First-principles data

PBEsol predicts that Ru₂Co₂Ni in #107 has an E_f of 0.15 eV per atom.
BEEF-vdW gives LuCuO₂ in #194 an E_f of -2.44 eV per atom.
OFR2 predicts that LaCu₃P₂ in #164 (remark: doubtful: it includes the strain energy of another functional's geometry) has an E_f of -0.63 eV per atom.
LDA predicts that Nb₄SiC₂P in #187 (remark: doubtful: it includes the strain energy of another functional's geometry) has an E_f of -0.77 eV per atom.
RPA@r2SCAN gives Sc₂CS in #115 an E_f of -1.09 eV per atom.
r2SCAN gives As₄Te₃ in #166 an E_f of 0.06 eV per atom.
HSE06 predicts that HfNi₆Ge₆ in #191 has an E_f of -0.37 eV per atom.
PBEsol gives Ti₃Co₂RuSi₃ in #8 an E_f of -0.41 eV per atom.
r2SCAN gives BaTiPb₂O₆ in #99 an E_f of -2.24 eV per atom.
vdW-DF2 gives Y₃Ag₂Al₇ in #166 an E_f of -0.45 eV per atom.
MS0 gives Zr₄ZnC₂Bi in #187 (remark: doubtful: it includes the strain energy of another functional's geometry) an E_f of -0.64 eV per atom.
PBEsol predicts that AlIn2N2P in Imm2 has an E_f of -0.31 eV per atom.
r2SCAN+D3(BJ) predicts that CoSi₄O₁₀ in #130 has an E_f of -2.48 eV per atom.
HSE06 gives Ag2SiTe3 in Imm2 an E_f of -0.14 eV per atom.
HSE06 predicts that K₂CaSnSe₄ in #10 has an E_f of -1.21 eV per atom.
MACE-MPA-0 (machine-learned potential) gives CoAuPd₄Sn₆ in #164 an E_f of -0.37 eV per atom.
r2SCAN gives YSc₂InC in #123 an E_f of -0.79 eV per atom.
RPA@r2SCAN predicts that MoAl2 in P6422 has an E_f of -0.18 eV per atom.
PBEsol gives Cd₄Hg₃S₆Se in #160 an E_f of -0.42 eV per atom.
HSE06 gives LaAgZn₂ in #225 (remark: doubtful: it includes the strain energy of another functional's geometry) an E_f of -0.29 eV per atom.
r2SCAN predicts that Sr3V2O8 in R-3m has an E_f of -3.16 eV per atom.
r2SCAN+SOC gives TiMoMgC in #186 an E_f of -0.34 eV per atom.
PET-OMat-S (machine-learned potential) predicts that RuNi₃Al₄ in #123 has an E_f of -0.68 eV per atom.
optB86b-vdW gives Co₄ZnGa₃ in #166 (remark: doubtful: it includes the strain energy of another functional's geometry) an E_f of -0.27 eV per atom.